formula & symmetry & case & method & E_vac − E_CBM [eV] \\
\hline
SnSi3(100) & Pmmn & slab thickness 12.1 Å, H-passivated & MS-B86bl & 3.38 \\